Within PET-OMat-S (machine-learned potential), Sc4AgNi2Li [R-3m] (remark: without LO-TO splitting) is found to have a highest optical phonon frequency at Γ of 387 cm-1.
hcp Cu [P63/mmc] (+4.5% biaxial strain in the (0001) plane) was studied in ADP (force field) (remark: without LO-TO splitting), where its highest optical phonon frequency at Γ equals 268 cm-1.